* aqueous cleavage of the Si-O bond of Si(CH=CH2)(OH)2-OSiH3 (a cluster model of a low-k film or a silane's monolayer) by HF, extra explicit waters: 3, etchant: 1 M, mechanism: associative: ωB97M-V/C-PCM//B3LYP-D4 (remark: this method missed its lab check; in ωB97M-V/SMD it lies below a neighboring minimum, so is no barrier from that side) Gibbs energy of the second transition state relative to the separated reactants (H transfer, 25 °C) 48.4 kJ/mol, Gibbs energy of the third transition state relative to the separated reactants (Si-O breaks, 25 °C) 39.5 kJ/mol
* amorphous SiO2 with 4.1 OH per nm², carrying the product of O-H* + RuCpEt(CO)2 → O-Ru(C5H5)(CO)2* + C2H6, H2 adsorbed, 1.45 nm² cell: transition-state theory on HSE06-D3(BJ)//r²SCAN+rVV10 (remark: not checked against measurements; one patch of a glass that a learned potential made; the precursor's own reaction is doubtful; the slab has a lower form) log10 of the rate constant of molecular desorption in s⁻¹ (350 °C) 13.1, log10 of the rate constant of molecular desorption in s⁻¹ (450 °C) 13.1
* H-terminated Si(110) (except at the reaction site), reaction SiH2CH3* + H* → SiH2* + CH4(g) (elimination from an adsorbed fragment; the group's CH3 leaves with the other site's H) at two bonded surface atoms (Ge-SiH2CH3 and Ge-H), 1.25 nm² surface cell: HSE06-D3(BJ)//r²SCAN+rVV10 (remark: its k-points omit Γ, so the gap may be too wide; the path's product lies well above the lowest) calculated gap of the thin slab with its surface states (after the step, with any gaseous product gone) 1.30 eV, highest occupied level of the slab (after the step, with any gaseous product gone, relative to vacuum) -5.06 eV, lowest unoccupied level of the slab (after the step, with any gaseous product gone, relative to vacuum) -3.76 eV
* aqueous cleavage of the Si-O bond of SiF3-OSi(CH3)3 (a cluster model of a silylated oxide or low-k film) by F⁻, extra explicit waters: 3, etchant: 1 M, mechanism: associative: PBE0-D3(BJ)/SMD//B3LYP-D4 (remark: this method missed its lab check) Gibbs energy of the first intermediate relative to the separated reactants (adduct, 25 °C) -7.9 kJ/mol, Gibbs energy of the second transition state relative to the separated reactants (Si-O forms, 25 °C) 11.8 kJ/mol, Gibbs energy of the second intermediate relative to the separated reactants (adduct, 25 °C) 8.1 kJ/mol, Gibbs energy of the third transition state relative to the separated reactants (3 H transfers, 25 °C) 38.1 kJ/mol, Gibbs energy of the third intermediate relative to the separated reactants (adduct, 25 °C) 15.4 kJ/mol, Gibbs energy of the fourth transition state relative to the separated reactants (Si-O breaks, 25 °C) 19.6 kJ/mol
* 2H-WS₂, carbon-hydrogen pair (C_S–Hᵢ), 2H polytype, at the measured lattice, charge -1, atom: W with 1 C at 2.11 Å and 5 S at 2.40 to 2.41 Å, 2.1 Å from the defect: HSE06 ΔSCF on r²SCAN geometries (remark: such values missed their lab check, which had only other elements) core-level W 4f binding-energy shift (relative to the perfect crystal) -0.73 eV
* ZnO (space group P6₃mc, no. 186), Se substituting for O at an IDB*-type inversion domain boundary on (101̄0), charge state 0: r2SCAN Bader charge of Se (on the site nearest the fault plane) -0.91 e, distance from Se to its nearest atom (on the site nearest the fault plane) 2.321 Å, Bader charge of Se (far from the fault) -0.88 e, distance from Se to its nearest atom (far from the fault) 2.327 Å, relaxation volume (far from the fault) 15.4 Å³
* amorphous SiN:H containing 20 at.% hydrogen (modeled as Si₄₄N₆₂H₂₆), reaction Si-N + H2O → Si-OH + H-N of one molecule with one Si-N bond, lowest among the bonds of this kind examined: rev-vdW-DF2 on r²SCAN+rVV10 geometries (remark: barely checked against measurements; the glass is a bond-switching model; probably about 0.2 eV too low, to judge by coupled cluster on molecules; includes a lasting rearrangement of the glass) transition-state energy (relative to the free gas and the empty glass) 0.08 eV
* the gas-phase reaction Sn(NMe2)(OH)3 → Sn(NMe2)(OH)2 + OH: r²SCAN-D4//PBE0-D3(BJ) (remark: not checked against measurements) bond dissociation enthalpy at 298 K 321.7 kJ/mol
* hydroxylated monoclinic HfO2(-111), with 2.3 terminal OH and 2.3 bridging OH per nm², O atom (in C7H12HfNO; bonded to H and Hf, and to Hf of the surface) of the adsorbed product of the step O-Hf(C5H5)(NMe2)2* + H2O → O-Hf(C5H5)(NMe2)(OH)* + HNMe2 (earlier: HfCp(NMe2)3 binds at O-H and loses NMe2 as HNMe2), coverage 0.76 per nm²: HSE06 ΔSCF on r²SCAN+rVV10 geometries (remark: not checked against measurements; the product may have lower forms) core-level O 1s binding-energy shift (relative to O bonded to 2 H in gaseous H2O) -2.59 eV
* rearranged NH₂/NH-terminated amorphous Si₃N₄ after adsorption of 1.7 HCl/nm², surface unit cell of 1.16 nm²: HSE06//r²SCAN+rVV10 (remark: a rebuilt layer, which a real surface needn't reach; one patch of a glass that a learned potential made) shift of the vacuum level from the unmodified surface (against the potential deep in the slab) 0.52 eV
* Ru(0001): cyclo[C(C)CHCHC(CC)CHCH]* → cyclo[C(C)CCHC(CC)CHCH]* + H*: harmonic transition-state theory on r²SCAN+rVV10//rev-vdW-DF2 (remark: the same calculation in rev-vdW-DF2 missed its lab check on barriers) log10 of the forward rate constant in s⁻¹ (200 °C) 4.7, log10 of the forward rate constant in s⁻¹ (300 °C) 6.2, log10 of the forward rate constant in s⁻¹ (400 °C) 7.3, log10 of the backward rate constant in s⁻¹ (300 °C, per site at unit coverages) 7.6
* 4H-SiC, chlorine atom occupying a carbon lattice site, global-minimum configuration found for each charge state: r2SCAN (remark: the spin is unsure; not checked against measurements) lowest principal value of the elastic dipole (positive if it expands the crystal) (charge +1, Fermi level at the valence band top) 11.5 eV, middle principal value of the elastic dipole (positive if it expands the crystal) (charge +1, Fermi level at the valence band top) 17.7 eV, highest principal value of the elastic dipole (positive if it expands the crystal) (charge +1, Fermi level at the valence band top) 22.0 eV
* c-Si, gold-carbon pair (Au_Si–C_Si), total magnetization (μB): 1 for q = 0, 2 for q = -1: DD-r²SCAN (remark: the spin is unsure) mass-weighted displacement ΔQ between the charge states (0/-1) 1.43 amu^½ Å, largest displacement of an atom between the charge states (0/-1) 0.09 Å
* adsorbed SiF on the (211) surface of rhodium, 1.07 nm² surface supercell: rev-vdW-DF2 mean formation energy per adsorbate (0.9 per nm², against HF(g), SiH4(g) and H2(g)) -3.89 eV, mean formation energy per adsorbate (3.7 per nm², against HF(g), SiH4(g) and H2(g)) -3.75 eV, mean formation energy per adsorbate (5.6 per nm², against HF(g), SiH4(g) and H2(g)) -3.50 eV, mean formation energy per adsorbate (7.5 per nm², against HF(g), SiH4(g) and H2(g)) -3.38 eV, mean formation energy per adsorbate (9.4 per nm², against HF(g), SiH4(g) and H2(g)) -3.25 eV, mean formation energy per adsorbate (11.2 per nm², against HF(g), SiH4(g) and H2(g)) -3.07 eV
* HfOsP (space group P6̄2m, no. 189), r2SCAN-relaxed structure: LAK + Boltzmann transport with a constant mean free path (remark: the same calculation in r2SCAN missed its lab check; so anisotropic that a polycrystal's value can lie far from the mean) apparent carrier density from the size of the mean Hall coefficient at 295 K 1.03 ×10²² cm⁻³, Hall mobility at 295 K per nm of mean free path 3.70 cm²/(V s)
* Al (space group Fm-3m), Au on Al's site at the coherent twin boundary on (111), relative to its site in the bulk: PBEsol on rescaled r²SCAN geometries (VASP) (remark: not checked against measurements) site energy (0.0 Å from the fault's middle, in hexagonal stacking) -0.018 eV, site energy (2.3 Å from the fault's middle, in cubic stacking) 0.059 eV
* amorphous InGaZnO4 of low density (5.53 g/cm³), O atom (bonded to 1 Ga and 2 Zn; 3.95 Å from the defect) at interstitial H (charge +1; as a hydroxyl; nearest metals Ga at 2.3 Å, Ga at 2.3 Å, Zn at 2.5 Å, In at 2.9 Å and In at 3.0 Å): HSE06 on r²SCAN geometries (remark: such values missed their lab check; a learned potential made the glass; includes a lasting rearrangement of the glass) quadrupole coupling C_Q of ¹⁷O 5.32 MHz
* amorphous phase of Zn₂SiO₄, reaction Si-O + H2O → Si-OH + H-O of one molecule with one Si-O bond, one representative site: d(Si–O) = 1.62 Å, attacked Si neighbors 4 O, leaving O neighbors 1 Si + 2 Zn, ∠Si–O–X = 120°, 141° from this bond: r²SCAN+rVV10 (remark: a learned potential made the glass; other bonds change too; the highest of 2 saddles; rough, as the saddle's unstable mode wasn't resolved; the attacked bond doesn't fully break) zero-point correction to the transition-state energy (relative to the free gas and the empty glass) 0.04 eV
* the aqueous cleavage of the Ge-F bond of Ge(OH)3-F by OH⁻, 3 further explicit waters, etchant at 1 mol/L, an alternative to the lowest path found, associative path: r²SCAN-D4/SMD//B3LYP-D4 (remark: this method missed its lab check) Gibbs energy barrier at 25 °C (largest rise from the reactants or any minimum reached first) 23.4 kJ/mol
* η-MgZn₂, r2SCAN-relaxed structure: r²SCAN + Boltzmann transport with a constant mean free path (remark: not checked against measurements) transverse orbital magnetoresistance Δρ/ρ (averaged over three axes, with field times mean free path at 100 T nm) 4.3 %, transverse orbital magnetoresistance Δρ/ρ (averaged over three axes, with field times mean free path at 1000 T nm) 100 %, longitudinal orbital magnetoresistance Δρ/ρ (averaged over three axes, with field times mean free path at 100 T nm) 1.7 %, longitudinal orbital magnetoresistance Δρ/ρ (averaged over three axes, with field times mean free path at 1000 T nm) 26 %
* O interstitial in amorphous In-Ga-Zn-O (In:Ga:Zn = 1:3:2), at a site where it rests at charge 0 as a peroxide ion, with O bonded to Zn at 2.06 Å, In at 2.16 Å, Zn at 2.17 Å, and O bonded to Zn at 1.94 Å, Zn at 1.99 Å, Fermi level at the conduction band minimum, against ½O2: r2SCAN (remark: a learned potential made the glass; not checked against measurements, and a related check on crystals missed; one site in one model) formation energy (charge 0) 1.11 eV, formation energy (charge -2) -1.08 eV
* otherwise hydrogen-terminated silicon (001)-(2×1) with one tin atom just below the adsorption site, reaction SiHCl3(g) → SiHCl2* + Cl* (dissociative adsorption) at the two atoms of one dimer (bare Si and bare Si), surface cell area 2.36 nm²: rev-vdW-DF2//r²SCAN+rVV10 (remark: r2SCAN+rVV10 missed its lab check on barriers) activation barrier (from the adsorbed state) 0.20 eV, transition-state energy (relative to the separated reactants) -0.19 eV, reverse barrier 2.06 eV, overall barrier (largest rise from any state to a later one) 0.20 eV
* amorphous In-Ga-Zn-O (In:Ga:Zn = 4:2:3), O atom (bonded to 2 In and 2 Zn at 1.91 to 2.16 Å), defect-free, melt-quenched sample 4: LAK on r²SCAN geometries (remark: such values missed their lab check; a learned potential made the glass) quadrupole coupling C_Q of ¹⁷O -1.67 MHz
* Si₂H₆/anatase-TiO₂(101), clean surface, not dissociated, surface concentration 0.86E14 cm-2: r²SCAN+rVV10 (remark: at best metastable, as a reacted form is lower in r2SCAN+rVV10) shortest bond from adsorbate H to surface Ti 2.34 Å, largest change in Si-H bond length on adsorption 0.012 Å, largest change in Si-Si bond length on adsorption 0.004 Å